DFT results

When a Zn atom (bonded to 4 O at 1.90 to 2.13 Å) in low-density a-InGaZnO4 (ρ = 4.75 g/cm³) (defect-free, quenched sample 5) is calculated with DFT-r2SCAN (remark: such values missed their lab check; a learned potential made the glass), the ⁶⁷Zn quadrupole coupling constant (C_Q) is 22.4 MHz and the quadrupolar asymmetry parameter η_Q is 0.65.

When a Zn atom (bonded to 5 O; 3.91 Å from the defect) at an O vacancy holding one H (charge -1; as H on metal; the missing O was bonded to 1 In and 3 Zn; nearest metals In at 1.4 Å, Zn at 1.8 Å, Zn at 2.1 Å, Zn at 2.7 Å and Zn at 3.3 Å) in amorphous oxide of In and Zn in the atomic ratio 1:3 is calculated with LAK on r2SCAN geometries (remark: such values missed their lab check; a learned potential made the glass; it may ionize in a larger cell; metals trap two of the electrons, and in HSE06 such forms are almost never as stable as charge +1), the ⁶⁷Zn quadrupole coupling constant (C_Q) is 20.4 MHz.